First-principles data

formula	system	method	remark	result
polar orthorhombic (Pca21) Hf0.5Zr0.5O2 with Sn on 6.25% of the cation sites	(111) film, equibiaxial strain -2%, one SQS realization, cell contents Hf15Zr15Sn2O64	DFT (r2SCAN)	not checked against measurements	unit-cell parameter a 5.223 Å; b-axis length 5.011 Å; unit-cell edge c 5.046 Å
rock salt AlN with C on 2.08% of the anion sites and O on 2.08% of the anion sites	σ = 0, Al48CN46O supercell	DFT (r2SCAN)	not checked against measurements	unit-cell parameter a 4.044 Å
perovskite-type BaTiO3 containing 2 K on Ba sites and 2 Ta on Ti sites per 8 formula units	monoclinic Cm, one special quasirandom structure, stress-free, pseudocubic axes a ≤ b ≤ c	DFT (LDA)	not checked against measurements	cell parameter a 3.950 Å; cell length b 3.950 Å; cell parameter along the c axis 3.976 Å; formula-unit volume 62.05 Å^3; avg. ∠M–X–M (X = anion linking MX₆ octahedra) 174.2 deg; maximum deviation from 90° of the angles between lattice vectors 0.1 deg
polar orthorhombic (Pca21) Hf0.5Zr0.5O2 with Ba on 6.25% of the cation sites and W on 6.25% of the cation sites	stress-free, one quasi-random Hf14Zr14Ba2W2O64 cell	DFT-PBEsol	not checked against measurements	unit-cell parameter a 5.275 Å; b-axis length 5.092 Å; unit-cell edge c 5.113 Å
Sr-site-substituted SrTiO3 in the perovskite structure (4 Ba per 8 f.u.)	one quasi-random cell, (111) film at 0% biaxial strain, space group Cc, pseudocubic axes a ≤ b ≤ c	DFT (LDA)	not checked against measurements; for one orientation of the dopants	cell parameter a 3.901 Å; cell length b 3.901 Å; cell parameter along the c axis 3.901 Å; formula-unit volume 59.36 Å^3; avg. ∠M–X–M (X = anion linking MX₆ octahedra) 175.9 deg
polar orthorhombic (Pca21) Hf0.5Zr0.5O2 with Y on 9.38% of the cation sites and V on 9.38% of the cation sites	stress-free, one quasi-random Hf13Zr13Y3V3O64 cell	hybrid DFT (HSE06)	not checked against measurements; the polar phase is strongly distorted	unit-cell parameter a 5.358 Å; b-axis length 5.046 Å; unit-cell edge c 5.093 Å
rock-salt AlN co-doped with 4.17 at.% In and 4.17 at.% Lu (cation basis)	fully relaxed, single Al44In2Lu2N48 SQS	DFT (LDA)	not checked against measurements	unit-cell parameter a 4.081 Å
wurtzite GaN alloyed with Be and Ge at 16.7% and 16.7% of the cation sites, respectively	fully relaxed, single Ga32Be8Ge8N48 SQS	hybrid DFT (HSE06)	not checked against measurements	unit-cell parameter a 3.119 Å; unit-cell edge c 5.068 Å
Be/Si co-doped zinc-blende AlN (16.7% Be and 16.7% Si, as fractions of cation sites)	fully relaxed, single Al32Be8Si8N48 SQS	DFT (r2SCAN)	not checked against measurements	unit-cell parameter a 4.276 Å